Simulation summary

amorphous InGaZnO4 quenched at 3 K/ps, O atom (bonded to 1 In, 1 Ga and 2 Zn; 2.49 Å from the defect) at interstitial H (charge -1; as H on metal; nearest metals Zn at 1.7 Å, In at 2.0 Å, Ga at 2.4 Å, Zn at 3.0 Å and Ga at 3.1 Å) / LAK on r2SCAN geometries (remark: such values missed their lab check; a learned potential made the glass; usually not the lowest form at this charge) / ¹⁷O quadrupolar coupling constant C_Q 2.30 MHz